Ni4PtGa (Imma); r2SCAN meta-GGA; saturation magnetisation μ_0M_s: 0.38 T; P(EF): -62 %
PmTb3N4 (P2/c, No. 13); r2SCAN meta-GGA; formation energy from the elements: -1.86 eV/atom